Computed values

1. a-InGaZnO₄ at a low density of 4.75 g/cm³, In atom (neighbours O at 2.06, 2.18, 2.25 and 2.32 Å; H at 1.72 Å; nearest metal Zn at 3.11 Å; 1.72 Å from the defect) at interstitial H (charge -1; as H on metal; nearest metals In at 1.7 Å, Zn at 3.2 Å, Ga at 3.4 Å, Ga at 3.7 Å and Zn at 3.8 Å): HSE06 on r²SCAN geometries (remark: such values missed their lab check, which had only other elements; a learned potential made the glass; usually not the lowest form at this charge) indium-115 quadrupolar coupling C_Q -494 MHz, EFG tensor asymmetry 0.46